Calculated properties

1. ScHf5N6 (space group C2/m): r2SCAN plasma energy ħω_p 7.33 eV, root mean square (RMS) electron velocity on the Fermi surface 9.31 ×10⁵ m/s, ρ_0 × λ 8.98 ×10⁻¹⁶ Ω m², lowest free-carrier plasma energy 6.86 eV, maximum plasma frequency 7.78 eV, ρ × λ (best axis) 8.09 ×10⁻¹⁶ Ω m²
2. hexagonal InY2 (space group P6_3/mmc, #194): r2SCAN avg. Im ε_inter for λ from 800 to 2500 nm 24
3. La5Sn2Bi (space group I4/mcm): r2SCAN plasma energy ħω_p 1.58 eV, root mean square (RMS) electron velocity on the Fermi surface 2.31 ×10⁵ m/s, ρ_0 × λ 49.0 ×10⁻¹⁶ Ω m², lowest free-carrier plasma energy 1.18 eV, maximum plasma frequency 1.74 eV, ρ × λ (best axis) 41.0 ×10⁻¹⁶ Ω m²
4. monoclinic InHf (space group C2/m, #12): r2SCAN Re(ε) at 633 nm 1.1, ε″(633 nm) 24
5. orthorhombic MoVCsF6 (space group Imma, #74): r2SCAN+U ΔE_hull 18 meV/atom, crystal density 4.19 g/cm^3
6. YPd6Cu (space group P4/mmm): r2SCAN minimum Pd–Cu interatomic distance 2.71 angstrom, d_NN(Pd–Pd) 2.71 angstrom, minimum Y–Pd interatomic distance 2.83 angstrom
7. trigonal Pb2NaRbAs2 (space group P3m1, #156): r2SCAN+rVV10 formation energy per atom -0.41 eV atom⁻¹
8. monoclinic RhMg2Ge2 (space group C2/m, #12): r2SCAN (ρλ)_max (worst transport axis) 29.9 ×10⁻¹⁶ Ω m²
9. tetragonal Co2LaSrSi2 (space group P4mm, #99): r2SCAN net spin moment 0.00 μB per atom
10. orthorhombic Hg5Eu (space group Cmmm, #65): r2SCAN Eu spin moment magnitude (with SOC) 6.84 μ_B
11. monoclinic AuAsO2 (space group C2, #5): r2SCAN+rVV10 shifted to the HSE06 gap long-wavelength limit of the optical refractive index n_∞ 2.30, electronic dielectric constant 5.27, refractive index at 589 nm 2.55, zero-frequency electronic birefringence Δn(0) 0.539, birefringence Δn at 589 nm 0.998, direct optical absorption onset E_onset at 1 μm⁻¹ 2.33 eV
12. Ag3SCl (space group P21): HSE06 computed band gap 1.37 eV
13. trigonal Cs3H2Br (space group P-3m1, #164): r2SCAN+rVV10 electron mass m* in the basal (ab) plane 0.55 m₀, c-axis electron effective mass 0.49 m₀
14. SrSbO2Te (space group Cmcm): r2SCAN conduction-band effective mass along a 0.19 m₀, c-axis electron effective mass 0.31 m₀, m_e*[010] 6.9 m₀
15. tetragonal Bi2HoO4Cl (space group P4/mmm, #123): r2SCAN electron mass m* in the basal (ab) plane 0.25 m₀, c-axis electron effective mass 0.44 m₀
16. monoclinic Sn3BiSe6 (space group P2_1/m, #11): r2SCAN+rVV10 formation energy per atom -0.41 eV atom⁻¹